Computed values

| formula | symmetry | case | functional | remark | result |
|---|---|---|---|---|---|
| monoclinic HfO2 | - | defect pair of an Al-for-Hf substitution and an O monovacancy, 4-coordinate O site, mean O–Hf bond length 2.20 Å, spin-only moments 1 μB (charge 0) and 0 μB (charge -1), charge 0 in a higher-lying local minimum | HSE06 | such energies were too low in their lab check | vertical emission energy if radiative (electron capture at charge 0) 0.58 eV; vertical photoionization energy (electron release from charge -1) 2.59 eV |
| ordered Hf0.5Zr0.5O2 | Pc, #7 | defect pair of an O monovacancy and an O monovacancy, on the O site with 2 Hf + 1 Zr neighbours at a mean 2.11 Å and the O site with 2 Hf + 2 Zr neighbours at a mean 2.19 Å, net spin 0 μB at charge +2 and 1 μB at charge +1 | HISS | a lower electronic state was found; such values missed their lab check | vertical emission energy if radiative (electron capture at charge +2) 0.72 eV; vertical photoionization energy (electron release from charge +1) 3.30 eV |
| beta-Ga2O3 | C2/m | N on O's site next to interstitial H, on the O site with 3 Ga neighbours at a mean 1.87 Å, net spin 1 μB at charge +1 and 0 μB at charge 0, in a metastable form at charge 0 | DD-r2SCAN | one charge is never the lowest (negative U); the host also self-traps holes; such values missed their lab check | vertical emission energy if radiative (hole capture at charge 0) 2.33 eV; vertical photoionization energy (hole release from charge +1) 4.66 eV |
| 4H-SiC | - | defect pair of a Mg-for-Si substitution and F at an interstitial site, at the k site of Si, total magnetic moment 1 μ_B for q = 0 and 0 μ_B for q = -1 | DD-r2SCAN | such values missed their lab check | vertical emission energy if radiative (electron capture at charge 0) 1.70 eV; vertical photoionization energy (electron release from charge -1) 2.68 eV; vertical emission energy if radiative (hole capture at charge -1) 0.82 eV; vertical photoionization energy (hole release from charge 0) 1.80 eV |